At the MS2 level, SiI4 in Pa-3 shows an E_form of -0.35 eV per atom. When it is measured, the formation enthalpy is -189.5 kJ/mol (298 K).